Calculated properties

a Ge dangling bond (backed by three Ge) with added H near the interface of SiO2 on Ge(001), 0.7 Å into the Ge from interface 1 | HSE06 (remark: one site in one model; a lower structure may be missing; not checked against measurements) | passivation energy relative to H$_2$ molecules (negative if exothermic) with the Fermi level at Ge midgap -0.46 eV
near-interfacial V_O defect containing 2 added H atoms, a-HfO$_2$ on a-InGaZn$_4$O$_7$, 1.8 Å into the amorphous InGaZn4O7 from interface 1 | HISS (remark: one site in one model; a lower structure may be missing; the passivant doesn't stay bonded at the defect; not checked against measurements) | energy of reaction for passivation, atoms referenced to H$_2$ molecules, Fermi energy at midgap of a-InGaZn$_4$O$_7$ (negative = exothermic) -3.84 eV
O vacancy with 2 H added, near the interface between amorphous SiO$_2$ and the amorphous InGaZnO$_4$ beneath it (model 2), 0.4 Å into the amorphous SiO2 from interface 1 | HISS (remark: one site in one model; includes a wider rearrangement of the stack; the passivant doesn't stay bonded at the defect; an unsure charge correction; its depth differs with its charge; not checked against measurements) | energy of reaction for passivation, atoms referenced to H$_2$ molecules, Fermi energy at midgap of a-InGaZnO$_4$ (negative = exothermic) -3.81 eV
near-interfacial V_O defect containing 2 added H atoms, a-Al$_2$O$_3$ on a-In$_3$GaZn$_2$O$_8$, 6.7 Å into the amorphous In3GaZn2O8 from interface 2 | HISS (remark: one site in one model; the defect moves or rebonds away from this site; a lower structure may be missing; the passivant doesn't stay bonded at the defect; an unsure charge correction; not checked against measurements) | energy of reaction for passivation, atoms referenced to H$_2$ molecules, Fermi energy at midgap of a-In$_3$GaZn$_2$O$_8$ (negative = exothermic) -2.80 eV
substitutional tin (Sn_Ga) with additional hydrogen near the a-Al$_2$O$_3$/a-InGaZnO$_4$ heterointerface, 6.9 Å into the amorphous InGaZnO4 from interface 1 | r2SCAN (remark: one site in one model; includes a wider rearrangement of the stack; not checked against measurements) | energy of reaction for passivation, atoms referenced to H$_2$ molecules, Fermi energy at midgap of a-InGaZnO$_4$ (negative = exothermic) -1.95 eV
Ge dangling bond (backed by two Ge and one Si) with added H near the interface of SiO2 on relaxed Si0.25Ge0.75(001), 0.5 Å into the Si0.25Ge0.75 from interface 2 | r2SCAN (remark: one site in one model; a lower structure may be missing; the same calculation in HSE06 missed its lab check) | passivation energy referenced to molecular H$_2$ (negative = exothermic, E$_F$ at mid-gap of Si$_{0.25}$Ge$_{0.75}$) -0.53 eV
Si dangling bond (backed by three N) with added H near the interface of SiO2 on Si3N4, 6.8 Å into the amorphous Si3N4 from interface 1 | HISS (remark: one site in one model; a lower structure may be missing; not checked against measurements) | energy of reaction for passivation, atoms referenced to H$_2$ molecules, Fermi energy at midgap of a-Si$_3$N$_4$ (negative = exothermic) -0.09 eV
an O dangling bond (backed by two Al) with added H near the interface of amorphous Al2O3 on monolayer MoS2, 2.0 Å into the amorphous Al2O3 from interface 2 | r2SCAN+rVV10 (remark: one site in one model; a lower structure may be missing; a lower state of another sort isn't counted; not checked against measurements) | passivation reaction energy (negative if exothermic) exchanging atoms with H2 molecules (Fermi level at mid-gap of monolayer MoS2) -2.15 eV
substitutional tungsten (W_Ga) with additional hydrogen near the a-HfO$_2$/a-InGa$_3$Zn$_2$O$_8$ heterointerface, 1.5 Å into the amorphous InGa3Zn2O8 from interface 1 | HSE06 (remark: one site in one model; includes a wider rearrangement of the stack; not checked against measurements) | energy of reaction for passivation, atoms referenced to H$_2$ molecules, Fermi energy at midgap of a-InGa$_3$Zn$_2$O$_8$ (negative = exothermic) -2.86 eV
C_Si–H complex near the interface between SiO$_2$ and the polar faces of 4H-SiC, 5.8 Å into the 4H-SiC from interface 1, the Si face, (0001), of 4H-SiC against SiO2 | HISS (remark: one site in one model; the passivant doesn't stay bonded at the defect; not checked against measurements) | passivation reaction energy referenced to H$_2$ molecules, with the Fermi level at midgap of 4H-SiC (negative = exothermic) 0.21 eV
P on Si's site with added H near the interface of HfO2/SiO2 on Si0.75Ge0.25(001) strained to Si, 3.1 Å into the Si0.75Ge0.25 from interface 1, the upper (001) face of Si0.75Ge0.25 against SiO2 | r2SCAN (remark: one site in one model; the passivant doesn't stay bonded at the defect; not checked against measurements) | passivation energy referenced to molecular H$_2$ (negative = exothermic, E$_F$ at mid-gap of Si$_{0.75}$Ge$_{0.25}$) 0.51 eV
Si dangling bond (backed by two Si and one O) with added H near the interface of SiO2 on Si(001) (model 3), 0.8 Å into the Si from interface 2 | HSE06 (remark: one site in one model; a lower structure may be missing; this method missed its lab check) | passivation energy relative to H$_2$ molecules (negative if exothermic) with the Fermi level at Si midgap -1.07 eV
silicon dangling bond (three carbon neighbors) with added hydrogen near the interface between Al$_2$O$_3$ and the (0001) face of 4H-SiC, 0.9 Å into the 4H-SiC from interface 1, the Si face, (0001), of 4H-SiC against Al2O3 | HISS (remark: one site in one model; a lower structure may be missing; the same calculation in HSE06 missed its lab check) | passivation reaction energy referenced to H$_2$ molecules, with the Fermi level at midgap of 4H-SiC (negative = exothermic) -1.44 eV
substitutional silicon (Si_Zn) with additional hydrogen near the a-Al$_2$O$_3$/a-InGaZn$_4$O$_7$ heterointerface, 2.6 Å into the amorphous InGaZn4O7 from interface 1 | HISS (remark: one site in one model; includes a wider rearrangement of the stack; not checked against measurements) | energy of reaction for passivation, atoms referenced to H$_2$ molecules, Fermi energy at midgap of a-InGaZn$_4$O$_7$ (negative = exothermic) -1.17 eV
As on Ga's site with added H near the interface of Al2O3 on As-terminated In0.5Ga0.5As(001), 8.3 Å into the In0.5Ga0.5As from interface 1, the upper As-terminated (001) face of In0.5Ga0.5As against Al2O3 | HSE06 (remark: one site in one model; the passivant doesn't stay bonded at the defect; not checked against measurements) | passivation energy referenced to molecular H$_2$ (negative = exothermic, E$_F$ at mid-gap of In$_{0.5}$Ga$_{0.5}$As) 0.16 eV
O vacancy with added H near the amorphous Al$_2$O$_3$/amorphous InGa$_3$Zn$_2$O$_8$ interface, 2.6 Å into the amorphous InGa3Zn2O8 from interface 1 | HISS (remark: one site in one model; includes a wider rearrangement of the stack; a lower structure may be missing; the passivant doesn't stay bonded at the defect; not checked against measurements) | energy of reaction for passivation, atoms referenced to H$_2$ molecules, Fermi energy at midgap of a-InGa$_3$Zn$_2$O$_8$ (negative = exothermic) -1.75 eV
N dangling bond (backed by two Al and one Ga) with added H near the interface of SiO2 on the polar faces of Al0.25Ga0.75N, 1.0 Å into the Al0.25Ga0.75N from interface 2, the N face, (000-1), of Al0.25Ga0.75N against SiO2 | HSE06 (remark: one site in one model; a lower structure may be missing; not checked against measurements) | passivation energy referenced to molecular H$_2$ (negative = exothermic, E$_F$ at mid-gap of Al$_{0.25}$Ga$_{0.75}$N) -2.48 eV
Si₂N dangling-bond center near the Si(001)–Si$_2$N$_2$O interface after H addition, 4.6 Å into the amorphous Si2N2O from interface 1 | r2SCAN (remark: one site in one model; a lower structure may be missing; not checked against measurements) | passivation energy relative to H$_2$ molecules (negative if exothermic) with the Fermi level at Si midgap -1.33 eV
Ge dangling bond (backed by three Ge) with added H near the interface of GeO2 on Ge(001) (model 2), 2.3 Å into the Ge from interface 1 | HSE06 (remark: one site in one model; a lower structure may be missing; not checked against measurements) | passivation energy relative to H$_2$ molecules (negative if exothermic) with the Fermi level at Ge midgap -0.51 eV
substitutional germanium (Ge_In) with additional hydrogen near the a-HfO$_2$/a-In$_3$GaZn$_2$O$_8$ heterointerface, 3.3 Å into the amorphous In3GaZn2O8 from interface 1 | HISS (remark: one site in one model; its depth differs with its charge; not checked against measurements) | energy of reaction for passivation, atoms referenced to H$_2$ molecules, Fermi energy at midgap of a-In$_3$GaZn$_2$O$_8$ (negative = exothermic) -1.39 eV
substitutional aluminum (Al_In) with additional hydrogen near the a-HfO$_2$/a-In$_2$O$_3$ heterointerface, 0.3 Å into the amorphous In2O3 from interface 1 | r2SCAN (remark: one site in one model; not checked against measurements) | energy of reaction for passivation, atoms referenced to H$_2$ molecules, Fermi energy at midgap of a-In$_2$O$_3$ (negative = exothermic) -1.70 eV
an N dangling bond (backed by three Ga) with added H near the interface of SiO2 on the polar faces of GaN, 1.1 Å into the GaN from interface 2, the N face, (000-1), of GaN against SiO2 | HISS (remark: one site in one model; a lower structure may be missing; not checked against measurements) | passivation energy referenced to molecular H$_2$ (negative = exothermic, E$_F$ at mid-gap of GaN) -2.77 eV
O vacancy with added H near the amorphous HfO$_2$/amorphous InGaZnO$_4$ interface, 2.4 Å into the amorphous InGaZnO4 from interface 1 | r2SCAN (remark: one site in one model; includes a wider rearrangement of the stack; a lower structure may be missing; the passivant doesn't stay bonded at the defect; its depth differs with its charge; not checked against measurements) | energy of reaction for passivation, atoms referenced to H$_2$ molecules, Fermi energy at midgap of a-InGaZnO$_4$ (negative = exothermic) -1.86 eV
In dangling bond (backed by two P and one O) with added H near the interface of Al2O3 on In-terminated InP(001), 0.4 Å into the InP from interface 1, the upper cation-terminated (001) face of InP against Al2O3 | HSE06 (remark: one site in one model; includes a wider rearrangement of the stack; a lower structure may be missing; not checked against measurements) | passivation energy referenced to molecular H$_2$ (negative = exothermic, E$_F$ at mid-gap of InP) 0.16 eV